DFT results

| Crystal | Symmetry | Functional | Result |
|---|---|---|---|
| Na2TlAgBr6 | R3 | r2SCAN+rVV10 shifted to the HSE06 gap | refractive index for 589 nm light polarised normal to the c axis 2.90; n_c(589 nm) 3.27 |
| Gd2Cu2O2TeSe | P4mm | r²SCAN | effective density of states at the valence band edge at 300 K 8.6e+19 cm⁻³; E(VB) − E(VB−1) in the spin channel of the valence-band maximum 0.00 eV; energy spacing ΔE between the α- and β-spin valence-band tops 0.01 eV |
| PdAu8Sn2 | Immm | r²SCAN | Fermi-level density of states 0.34 per eV per atom |
| MgRhBi2 | P-3m1 | r²SCAN | hyperbolic spectral bandwidth Δ(ħω) 0.00 eV; mean interband ε″ (800–2500 nm) 31 |
| C6H3CsN2O6 | P-1 | r2SCAN+rVV10 | number of electrons in occupied 2p states per N atom 1.9; N 2p-band center vs. VBM (occupied states) -8.17 eV; number of electrons in occupied 1s states per H atom 0.6; H 1s-band center vs. VBM (occupied states) -6.70 eV |
| Zr11Os4 | Fm-3m | r²SCAN | calculated VBM–CBM gap 0.00 eV |
| Cs2NbCl2F4 | C2/m | HSE06 | calculated smallest direct gap 2.22 eV |
| RuHCl6 | C2/m | r2SCAN+rVV10 | E(VB) − E(VB−1) in the spin channel of the valence-band maximum 0.12 eV |
| PdAg2Ga8 | C2/m | r²SCAN | average volume of palladium atoms by Bader partitioning 19.9 Å^3; average volume of silver atoms by Bader partitioning 19.5 Å^3; average volume of gallium atoms by Bader partitioning 17.1 Å^3 |
| Fe5Sn | P-3m1 | r²SCAN | site-resolved magnetic moment (Sn) -0.07 μB |
| Ca2YPt7P3 | I-4m2 | r²SCAN | ρλ along the worst axis 82.3 ×10⁻¹⁶ Ω m² |
| FrDyCdSe3 | Cmcm | r2SCAN+rVV10 shifted to the HSE06 gap | index of refraction along a at a wavelength of 589 nm 2.50; index of refraction for b-polarized light (589 nm) 2.38; n_c(589 nm) 2.54 |
| La2WC3 | Cmce | r2SCAN + spin-orbit coupling | spin splitting of the valence band 0.00 meV; α (VB spin splitting) 0.00 eV Å; SOC-induced conduction-band spin splitting 0.00 meV; linear spin-splitting coefficient of the conduction band 0.00 eV Å |
| ZrAgZn11 | C2/m | r²SCAN | bare Drude plasma energy 5.02 eV; lowest principal unscreened plasma frequency 4.21 eV; lowest plasmon excitation energy 12.57 eV; opaque-surface solar absorptance α_sol 37 %; visible light transmittance of a 10 nm film 18 %; hyperbolic spectral bandwidth Δ(ħω) 0.00 eV |
| TiPtGa2 | Cmcm | r²SCAN | mean interband ε″ (800–2500 nm) 24 |
| Fe7Co | C2/m | r²SCAN | average volume of iron atoms by Bader partitioning 11.5 Å^3; average volume of cobalt atoms by Bader partitioning 12.0 Å^3 |
| YPtSn | P-62m | r²SCAN | calculated E_g (with SOC) 0.00 eV |
| Sr4GeN4 | C2/c | r²SCAN | average electron effective mass 0.31 m0 |
| Hf2Pd2Au2InAl | P-4m2 | r²SCAN | enthalpy of formation -0.64 eV per atom |
| TlCoInCl6 | C2 | r2SCAN+U+rVV10 | electron DOS mass m_de 11 m0; conduction band effective density of states N_c at 300 K 9.8e+20 cm⁻³; energy offset of the next same-spin conduction band 0.57 eV; hole effective mass 1.3 m0; density-of-states mass m_d* for holes 1.9 m0; effective density of states at the valence band edge at 300 K 6.4e+19 cm⁻³ |
| YbP5O14 | C2/c | r²SCAN | enthalpy of formation -2.47 eV per atom |
| Sr2Ca | I4/mmm | r²SCAN | ρλ along the worst axis 25.4 ×10⁻¹⁶ Ω m²; charge-current spin polarization P_j 5 % |
| Cs5Fe3O6 | P212121 | r2SCAN+U | ΔE_hull 1 meV per atom; crystallographic density D_x 4.76 g cm⁻³ |
| RbBaZnF6 | Imma | r²SCAN | principal EFG component V_zz at the Rb site -6.82 ×10²¹ V/m²; asymmetry parameter of the electric field gradient at Rb 0.30; magnitude of e²qQ/h at the Rb site 22.0 MHz; max. NQR freq. (Rb) 11.2 MHz; principal EFG component V_zz at the Ba site -10.4 ×10²¹ V/m²; asymmetry parameter of the electric field gradient at Ba 0.01 |
| La2MgRh2 | P4/mbm | r²SCAN | plasma frequency ω_p 2.28 eV; square root of the mean-square Fermi velocity 4.49 ×10⁵ m/s; product of electrical resistivity ρ and carrier mean free path λ 45.7 ×10⁻¹⁶ Ω m²; min. plasma freq. 1.57 eV; ħω_p (max) 2.56 eV; best-axis ρλ 37.5 ×10⁻¹⁶ Ω m² |
| Sr2AuGa3Ge4 | P-4m2 | r²SCAN | Re(ε) at 633 nm 3.3; imaginary part of the dielectric function at 633 nm 23 |
| Cs2Cu2P6O18·8H2O | P-1 | r2SCAN+U | Θ_CW -0.84 K |
| CdMn5Br12 | C2/m | r2SCAN+U+rVV10 | distance between the nearest manganese and bromine atoms 2.70 Å; distance between the nearest cadmium and bromine atoms 2.77 Å |
| CaYGa2 | Amm2 | r²SCAN | volume per atom 24.9 Å³ per atom |
| PbMg3Br8 | R-3m | r2SCAN+rVV10 | electron DOS mass m_de 1.5 m0; conduction band effective density of states N_c at 300 K 4.8e+19 cm⁻³; splitting between the lowest and second-lowest conduction bands 0.16 eV; hole effective mass 1.4 m0; density-of-states mass m_d* for holes 6.4 m0; effective density of states at the valence band edge at 300 K 4e+20 cm⁻³ |
| NbCo2Ir | Cmcm | r²SCAN | average volume of niobium atoms by Bader partitioning 12.0 Å^3; average volume of cobalt atoms by Bader partitioning 11.4 Å^3; average volume of iridium atoms by Bader partitioning 18.1 Å^3 |
| Co4Al13 | C2/m | r²SCAN | elastic stiffness C11 238 GPa; elastic stiffness C12 74.0 GPa; elastic stiffness C13 71.0 GPa; elastic stiffness C22 245 GPa; elastic stiffness C23 114 GPa; elastic stiffness C33 185 GPa |